Task: estimate the r2SCAN with HSE06 band edges result for a substitutional Ge impurity at the As site in rhombohedral potassium hexafluoroarsenate in R$\bar{3}$m (remark: further charges may be stable).
Answer: emission bandwidth at room temperature for electron capture by a center of charge 0 1.02 eV

Q: What does r2SCAN with HSE06 band edges give for the F vacancy in rhombohedral barium hexafluorostannate in R$\bar{3}$?
A: The emission bandwidth at room temperature for hole capture by a center of charge 0 is 0.88 eV.

Task: estimate the r2SCAN with HSE06 band edges result for a substitutional N impurity at the O site in monoclinic calcium metavanadate in C2/m (site 4i at 0.25 0 0.4) (remark: further charges may be stable).
Answer: emission bandwidth at room temperature for hole capture by a center of charge -1 0.60 eV

Task: estimate the r2SCAN with HSE06 band edges result for the P vacancy in monoclinic FePS in P2$_1$/c (remark: further charges may be stable).
Answer: emission bandwidth at room temperature for hole capture by a center of charge -1 0.21 eV

Task: estimate the hybrid DFT (HSE06) result for Cr on Si's site in 3C-SiC in F-43m.
Answer: emission bandwidth at room temperature for electron capture by a center of charge +1 0.42 eV

Q: What does r2SCAN with HSE06 band edges give for a substitutional Mg impurity at the Al site in hexagonal barium monoaluminate in P6$_3$ (site 2b at 1/3 2/3 0.8)?
A: The emission bandwidth at room temperature for electron capture by a center of charge 0 is 0.74 eV.

Task: estimate the r2SCAN with HSE06 band edges result for a substitutional N impurity at the O site in rhombohedral ordered Ga$_{0.5}$Al$_{1.5}$O$_3$ in R$\bar{3}$ (site 18f at 0.01 0.71 0.37) (remark: further charges may be stable).
Answer: emission bandwidth at room temperature for electron capture by a center of charge 0 0.78 eV

Task: estimate the r2SCAN+rVV10 with HSE06 band edges result for N on S's site in GeSeS in P21/c.
Answer: emission bandwidth at room temperature for electron capture by a center of charge 0 0.37 eV

Q: What does r2SCAN with HSE06 band edges give for the Sc vacancy in cubic scandia (site 8a at 0 0 0)?
A: The emission bandwidth at room temperature for electron capture by a center of charge -2 is 0.68 eV.

Q: What does r2SCAN with HSE06 band edges give for a substitutional Mg impurity at the Cu site in tetragonal Rb$_2$Cu$_2$TiS$_4$ in P4$_2$/mcm (remark: further charges may be stable)?
A: The emission bandwidth at room temperature for hole capture by a center of charge 0 is 0.33 eV.

Q: What does r2SCAN+rVV10 with HSE06 band edges give for a substitutional P impurity at the S site in rhombohedral zirconium(IV) sulfide in R$\bar{3}$m (site 6c at 0 0 0.38)?
A: The emission bandwidth at room temperature for electron capture by a center of charge 0 is 0.36 eV.

Q: What does r2SCAN+rVV10 with HSE06 band edges give for F on Se's site in CdZnSe2 in I-42d?
A: The emission bandwidth at room temperature for hole capture by a center of charge -1 is 0.39 eV.